| crystal | symmetry | method | remark | calculated total gap width in the non-metallic spin channel [eV] |
|---|---|---|---|---|
| Br6Cs2Cu2K | C2/m, monoclinic | r²SCAN+U+rVV10 | - | 3.83 |
| MnNa4Pu3S8 | R-3m, rhombohedral | DFT (r2SCAN) | - | 2.34 |
| Cu2F8SnTl | P-1, triclinic | r²SCAN+U | - | 3.11 |
| Ba2NiTaO6 | Fm-3m | r²SCAN+U | - | 3.27 |
| EuO6Ra2W | Fm-3m, cubic | DFT (r2SCAN) | - | 3.46 |
| AgLi4Np3Se8 | R-3m, rhombohedral | DFT (r2SCAN) | - | 1.45 |
| Al3Ga2O8 | C2/m, monoclinic | DFT (r2SCAN) | - | 4.78 |
| Eu3Os2O10 | C2/m | DFT (r2SCAN) | - | 0.17 |
| Cr2LiN4Na | I-4, tetragonal | DFT (r2SCAN) | - | 2.16 |
| Cu3F12LaLi4 | Im-3, cubic | r²SCAN+U | - | 5.60 |
| Cr2PuSe6Tl3 | C2/m, monoclinic | r²SCAN+rVV10 | - | 0.81 |
| CdF12K6 | R-3, rhombohedral | DFT (r2SCAN) | - | 6.56 |
| BiCe6S12 | R-3, rhombohedral | r²SCAN+rVV10 | - | 1.28 |
| Sr2TmReO6 | Fm-3m | DFT (r2SCAN) | 4f levels left out | 3.15 |
| EuZn2PN4 | I-42m | DFT (r2SCAN) | - | 2.80 |
| BaF11Ta2 | Ibam, orthorhombic | DFT (r2SCAN) | - | 6.50 |
| FeInS3Zr | Cmcm, orthorhombic | DFT (r2SCAN) | - | 1.00 |
| Cu2NpO4 | C2/m, monoclinic | DFT (r2SCAN) | - | 1.02 |
| Br8V3 | R-3m, rhombohedral | r²SCAN+U+rVV10 | - | 3.70 |
| FeO6OsSr | P312, trigonal | r²SCAN+U | - | 1.19 |
| Ba3Ho2OsO9 | P-3m1 | DFT (r2SCAN) | 4f levels left out | 1.69 |
| CuF8Sr2 | C2/m, monoclinic | DFT (r2SCAN) | - | 1.27 |
| La2O5Pd | I4/m, tetragonal | DFT (r2SCAN) | - | 2.75 |
| Cu9O48Ta16 | Fmmm, orthorhombic | DFT (r2SCAN) | - | 2.42 |